DFT results

the CH$_2$C(CH)C(CH$_2$)O* + O* → CH$_2$C(C)C(CH$_2$)O* + OH* step on the (10$\bar{1}$1) surface of Ru was studied in harmonic transition-state theory on rev-vdW-DF2 (remark: this method missed its lab check on barriers), where its log10 of the forward rate constant in s⁻¹ (200 °C, per site at unit coverages) equals -1.3, its log10 of the forward rate constant in s⁻¹ (300 °C, per site at unit coverages) equals 1.2, its log10 of the forward rate constant in s⁻¹ (400 °C, per site at unit coverages) equals 3.0 and its log10 of the backward rate constant in s⁻¹ (300 °C, per site at unit coverages) equals 1.6. Within harmonic transition-state theory on r2SCAN+rVV10//rev-vdW-DF2, *NH$_2$NH → *NHNH + *H on Rh(111) predosed with fluorine to 11.9 atoms nm⁻² (A = 1.01 nm²) (remark: the same calculation in rev-vdW-DF2 missed its lab check on clean surfaces' barriers; the barrier may be too high, as the path starts above the reactants' lowest state; the slab's lower magnetic state isn't used) is found to have a log10 of the forward rate constant in s⁻¹ (200 °C) of -14.8, a log10 of the forward rate constant in s⁻¹ (300 °C) of -9.9, a log10 of the forward rate constant in s⁻¹ (400 °C) of -6.4 and a log10 of the backward rate constant in s⁻¹ (300 °C, per site at unit coverages) of -0.1.